At the RPBE level, a Re atom occupying a Si lattice site in cubic CoSi₂ (Fm3̄m, cubic) (remark: not checked against measurements) shows a formation energy relative to the most stable Re site in the extreme Co-rich limit, where a native defect has zero formation energy of 0.00 eV, a formation energy relative to the most stable Re site in the extreme Si-rich limit, where a native defect has zero formation energy of 0.41 eV and a formation energy relative to the most stable Re site, at the midpoint of the chemical potential range of 0.18 eV.